DFT results

We ran RPBE ΔSCF on r2SCAN+rVV10 geometries on a surface W atom (bonded to 10 W, and to I of the adsorbate; level with the adsorbate-free surface's top heavy atom; one of 2 alike) beside reacted HI (split into I (on W) and H (on W)) on bare W(110) (coverage 0.88 per nm²) (remark: its lab check passed, but had no case like this; other products may be lower) and found that its binding energy of the W 4f7/2 photoemission line (zero at the Fermi level, calibrated using one measured line) is 31.17 eV and its ΔBE(W 4f7/2) vs. the substrate peak is -0.22 eV.